Simulation summary

r2SCAN+rVV10 run on NbWAsP3 (Cm) finished: density of states within about 0.2 eV of the Fermi level = 0.383 states/eV per atom
DFT-LDA run on AlVTe4 (P-6m2) finished: density of states within about 0.2 eV of the Fermi level = 0.575 states/eV per atom, spin polarisation near the Fermi level = -30.30 %, largest spin moment on one atom = 1.111 μB
DFT (PBE) run on PtPdSi2 (Pmn2_1), -3% uniaxial strain along [100] finished: density of states within about 0.2 eV of the Fermi level = 0.290 states/eV per atom, energy relative to the unstrained cell = 3.926 meV/atom, uniaxial stress, positive in tension = -2.752 GPa
SCAN run on yttrium monotelluride (P-6m2), +1.5% biaxial strain in the (0001) plane finished: density of states within about 0.2 eV of the Fermi level = 1.327 states/eV per atom, mean Fermi velocity = 2.764 10⁵ m/s, energy relative to the unstrained cell = 4.087 meV/atom, mean in-plane stress, positive in tension = 1.583 GPa
DFT (PBEsol) run on tetragonal perovskite PbVO3, +1.6% biaxial strain in the (110) plane, other dimensions held finished: density of states within about 0.2 eV of the Fermi level = 0.326 states/eV per atom, spin polarisation near the Fermi level = 99.98 %, largest spin moment on one atom = 0.966 μB, energy relative to the unstrained cell = 2.554 meV/atom, mean in-plane stress, positive in tension = 2.538 GPa
r2SCAN meta-GGA run on Ga4N3Sb (P3m1), at 2 GPa finished: density of states within about 0.2 eV of the Fermi level = 0.128 states/eV per atom
r2SCAN meta-GGA run on Ge2S2TeSe, nanosheet, -0.8% biaxial strain in its plane finished: density of states within about 0.2 eV of the Fermi level = 0.283 states/eV per atom
r2SCAN meta-GGA run on Ag2AuSn (P3m1) (remark: doubtful) finished: density of states within about 0.2 eV of the Fermi level = 0.290 states/eV per atom
rSCAN run on SnGeS2TeSe, nanosheet (remark: doubtful) finished: density of states within about 0.2 eV of the Fermi level = 0.201 states/eV per atom
GFN1-xTB (tight binding) run on GeSi3C3Sn (P3m1), at 3 GPa finished: density of states within about 0.2 eV of the Fermi level = 0.393 states/eV per atom
LDA (VWN) run on ZrTaN2 (P-3m1) finished: density of states within about 0.2 eV of the Fermi level = 0.408 states/eV per atom, mean Fermi velocity = 4.926 10⁵ m/s
DFT (PBE) run on Heusler Co2MnGa (Fm-3m) finished: density of states within about 0.2 eV of the Fermi level = 0.529 states/eV per atom, mean Fermi velocity = 2.071 10⁵ m/s, spin polarisation near the Fermi level = 75.91 %, largest spin moment on one atom = 2.605 μB [observed: ordered moment = 3 μB (L21, for Mn)]
RPBE run on SrZrGaSb (Amm2), +2% uniaxial strain along [100] finished: density of states within about 0.2 eV of the Fermi level = 0.596 states/eV per atom, mean Fermi velocity = 3.644 10⁵ m/s
DFT (PBEsol) run on Ni3Pt2Mn (P4/mmm) (remark: doubtful) finished: density of states within about 0.2 eV of the Fermi level = 1.316 states/eV per atom
DFT (PBEsol) run on full-Heusler TiNi2In finished: density of states within about 0.2 eV of the Fermi level = 0.860 states/eV per atom, mean Fermi velocity = 2.881 10⁵ m/s
DFT (PBE) run on Ni3Fe (P-6m2) finished: density of states within about 0.2 eV of the Fermi level = 1.195 states/eV per atom, mean Fermi velocity = 2.497 10⁵ m/s, spin polarisation near the Fermi level = -69.56 %, largest spin moment on one atom = 2.484 μB, Drude plasma energy (mean over directions) = 5.592 eV, Drude plasma energy (in the basal plane) = 5.967 eV [observed: Ni3Fe (Pm-3m): ordered moment = 3 μB (for Fe, ordered alloy, approximate value, neutron scattering)]
DFT (PBEsol) run on IrCu (P-6m2) finished: density of states within about 0.2 eV of the Fermi level = 1.168 states/eV per atom, mean Fermi velocity = 3.013 10⁵ m/s, shear modulus (Hill average) = 98.14 GPa, Young's modulus (Hill average) = 262.3 GPa, elastic constant C11 = 475.6 GPa, elastic constant C12 = 220.5 GPa
DFT (PBEsol) run on K2NiF4-type Sr2VO4 finished: density of states within about 0.2 eV of the Fermi level = 0.312 states/eV per atom, spin polarisation near the Fermi level = 82.72 %, largest spin moment on one atom = 0.593 μB
SCAN run on zeta′-Au5Sn, -4.5% uniaxial strain along [1-100] finished: density of states within about 0.2 eV of the Fermi level = 0.256 states/eV per atom
DFT (PBE) run on B11 TiAg (P4/nmm) finished: density of states within about 0.2 eV of the Fermi level = 0.480 states/eV per atom, mean Fermi velocity = 3.873 10⁵ m/s
DFT (PBEsol) run on SrMgNb2O6 (P4/mmm) finished: density of states within about 0.2 eV of the Fermi level = 0.315 states/eV per atom
DFT-LDA run on TaVMo2Se8, nanosheet finished: density of states within about 0.2 eV of the Fermi level = 0.665 states/eV per atom, largest spin moment on one atom = 0.000 μB
DFT (PBEsol) run on Ge2SiC (P-4m2) finished: density of states within about 0.2 eV of the Fermi level = 0.074 states/eV per atom
SCAN run on RuNi2Ge (Fm-3m) finished: density of states within about 0.2 eV of the Fermi level = 1.042 states/eV per atom, mean Fermi velocity = 1.938 10⁵ m/s